LuScGaAlO6 (R3) by r2SCAN meta-GGA (remark: doubtful: the cell and its end members may not have kept one structure) -> formation energy referenced to the R3 phases of Lu2GaAlO6 and Sc2GaAlO6 4.419 meV atom⁻¹
WGeSi (P4/mmm), Zn substituting for Si, 25% Zn by DFT (PBEsol) -> unit cell dimension a 3.244 Å, c-axis lattice parameter 8.143 Å, average distance from the dopant site to its 10 nearest neighbors 2.673 Å, atomic volume change ΔΩ/Ω_0 0.987 %